{"formula": "Tl2BaPb2Te4", "sg": "C2/m", "xc": "AM05", "m_e* [m_0]": 0.28}
{"formula": "Br7Nb3Te", "sg": "P3m1, no. 156", "case": "at the lattice parameters of Nb3TeI7", "xc": "DFT-LDA", "m_e* [m_0]": 2.12}
{"formula": "Hf2TiPd2Ni2Sb4", "sg": "Pm", "case": "at 4 GPa", "xc": "BLYP", "average DOS within approximately ±0.4 eV of the Fermi level [states/eV per atom]": 0.401}
{"formula": "CMnY", "sg": "P42/mmc, no. 131", "xc": "hybrid DFT (HSE06)", "remark": "not the ground state", "average DOS within approximately ±0.2 eV of the Fermi level [states/eV per atom]": 0.401, "degree of spin polarisation around E_F [%]": 5.06, "largest local spin magnetic moment μ_spin [μB]": 3.464}
{"formula": "CaO6SeZr", "sg": "P312, no. 149", "case": "under biaxial strain of -0.8% in the (11-20) plane", "xc": "DFT (r2SCAN)", "V/N [Å^3/atom]": 13}
{"formula": "potassium hydride", "sg": "Fm-3m, no. 225", "xc": "PET-OMat-S (machine-learned potential)", "polycrystalline longitudinal sound velocity [km/s]": 4.356, "isotropic aggregate V_S [km/s]": 2.691, "Debye temperature Θ_D from the average sound velocity [K]": 309.9}
{"formula": "I2SSr2", "sg": "R-3m, no. 166", "xc": "HSE06+D3", "calculated E_g [eV]": 4.0}
{"formula": "Co7Pd", "sg": "P-6m2", "xc": "DFT (r2SCAN)", "total magnetic moment per atom [μB/atom]": 1.6}
{"formula": "HfSn4Ti5", "sg": "P4/m, no. 83", "xc": "DFT (r2SCAN)", "V/N [Å^3/atom]": 20}
{"formula": "BiCrO3", "sg": "Pm-3m, no. 221", "xc": "DFT (PBEsol)", "remark": "not the ground state; without LO-TO splitting", "ω_max(Γ) [cm⁻¹]": 576}
{"formula": "Na2AgTlF6", "sg": "R3", "case": "-1% biaxial strain in the (11-20) plane", "xc": "DFT (PBEsol)", "m_e* [m_0]": 0.57}
{"formula": "LaO6PtSb", "sg": "P312, no. 149", "case": "under biaxial strain of -2.4% in the (10-10) plane", "xc": "SCAN", "calculated E_g [eV]": 2.9}
{"formula": "silver antimony selenide", "sg": "P4mm, no. 99", "xc": "TM", "average DOS within approximately ±0.4 eV of the Fermi level [states/eV per atom]": 0.263}
{"formula": "PbSb2SrZn", "sg": "Cmc21, no. 36", "xc": "optPBE-vdW", "V/N [Å^3/atom]": 31}
{"formula": "potassium hexafluorotantalate", "sg": "R-3m, no. 166", "xc": "DFT (r2SCAN)", "V/N [Å^3/atom]": 17}
{"formula": "Hf3Pb", "sg": "Cmcm, no. 63", "case": "at the lattice parameters of Hf3Sn", "xc": "hybrid DFT (HSE06)", "average DOS within approximately ±0.2 eV of the Fermi level [states/eV per atom]": 0.568}